First-principles data

When MgZn2O3 [No. 156] (17% unlike-species pairs, P3m1 ordering) is calculated with DFT-PBEsol, the energy relative to the P63mc order is 2.269 meV/atom.
We ran SCAN on Ga2AlN3 [No. 156] (33% unlike-species pairs, P3m1 ordering) (remark: doubtful: it includes the strain energy of another functional's geometry) and found that its energy relative to the P63mc order is -0.124 meV/atom.
We ran DFT (r2SCAN) on ordered Hg0.5Mg0.5Se [No. 156] (12% unlike-species pairs, P3m1 ordering) and found that its energy relative to the P63mc order is -5.246 meV/atom.
When Zn2SSe [P3m1] (P3m1 order with 12% unlike pairs) is calculated with DFT-PBEsol (remark: doubtful: it includes the strain energy of another functional's geometry), the energy relative to the P63mc order is -0.456 meV/atom.
When Ga3PAs2 [No. 156] (17% unlike-species pairs, P3m1 ordering) is calculated with PET-MAD-S 1.6+D3(BJ) (machine-learned potential), the energy relative to the P63mc order is -1.504 meV/atom.
We ran DFT (r2SCAN) on TaSSe [No. 164] (25% unlike-species pairs, P-3m1 ordering) (remark: doubtful: it includes the strain energy of another functional's geometry) and found that its energy relative to the P63mc order is -0.691 meV/atom.
When GaAl2N3 [P3m1] (P3m1 order with 33% unlike pairs) is calculated with DFT (LDA) (remark: doubtful: it includes the strain energy of another functional's geometry), the energy relative to the P63mc order is -0.062 meV/atom.
When TiSiC2 [No. 156] (12% unlike-species pairs, P3m1 ordering) is calculated with DFT-PBEsol, the energy relative to the P63mc order is -56.63 meV/atom.